Calculated properties

With r2SCAN+rVV10, we obtain for the tetragonal Li7BiS2(112) surface in I41md a surface energy of 0.57 J/m².

Calculations on the (100) surface of ZrPtAu in P-4m2 with r²SCAN yield a surface energy of 1.46 J/m².

Calculations on the monoclinic ZnSiO2(OH)2(101) surface in C2 with r2SCAN+D4 yield a surface energy of 0.60 J/m².

With r2SCAN+U+rVV10, we obtain for the orthorhombic CaCu4O5(301) surface in Pmmn (remark: may be polar) a surface energy of 1.14 J/m².

With r²SCAN, we obtain for the (041) surface of SmMnSi2 in Cmcm a surface energy of 1.29 J/m².

Calculations on the hexagonal palladium monoselenide(10-11) surface in P63/mmc with r²SCAN yield a surface energy of 0.48 J/m².

With r²SCAN, we obtain for the tetragonal Hf2ZrTi2Os5Ir5Al5(118) surface in I-4m2 (remark: may be polar) a surface energy of 2.82 J/m².

With r2SCAN+rVV10, we obtain for the orthorhombic TbMgAlTe4(100) surface in Pnma a surface energy of 0.52 J/m².

Calculations on the (101) surface of TiNb2Co2NiSi3 in Pnma (no spin) with r²SCAN yield a surface energy of 2.67 J/m².

Calculations on the monoclinic copper monoxide(101) surface with r2SCAN+U+rVV10 yield a surface energy of 1.58 J/m².

With r2SCAN+rVV10, we obtain for the (100) surface of CaCdIn4Se4S4 in F-43m a surface energy of 0.45 J/m².

Calculations on the tetragonal HfTiWGa4(110) surface in I-4m2 with r²SCAN yield a surface energy of 1.84 J/m².

With r2SCAN+rVV10, we obtain for the cubic perovskite barium metagermanate(210) surface a surface energy of 0.82 J/m².

Calculations on the (01-12) surface of Mg3Sb2 in P-3m1 with r2SCAN+rVV10 yield a surface energy of 0.56 J/m².

Calculations on the (101) surface of NbTcO4 in Pbcn with r²SCAN yield a surface energy of 1.42 J/m².

With r²SCAN, we obtain for the monoclinic Sc7CrO12(11-1) surface in C2/c a surface energy of 1.17 J/m².

Calculations on the orthorhombic La2RhTaO7(301) surface in Imma with r²SCAN (remark: may be polar) yield a surface energy of 1.06 J/m².

Calculations on the hexagonal ZrAgZn(11-24) surface in P63/mmc with r²SCAN yield a surface energy of 1.50 J/m².

Calculations on the (21-30) face of hexagonal RbLaO(CO3) in P-6m2 with r²SCAN yield a surface energy of 0.56 J/m².

Calculations on the triclinic Ni3Ga2Al(100) surface in P1 (nonmagnetic calculation) with r²SCAN yield a surface energy of 1.66 J/m².

Calculations on the cubic Sc3Nb3Os8Sn2(210) surface in Pm-3m with r2SCAN+rVV10 yield a surface energy of 3.00 J/m².

With r2SCAN+rVV10, we obtain for the tetragonal Sn2GeO6(110) surface in P42/mnm a surface energy of 1.45 J/m².

Calculations on the monoclinic NbCu2Au15In2(10-1) surface in C2/m with r²SCAN yield a surface energy of 0.96 J/m².

With r²SCAN, we obtain for the rhombohedral Mg9Zn3GeSe13(13-44) surface in R3 a surface energy of 0.44 J/m².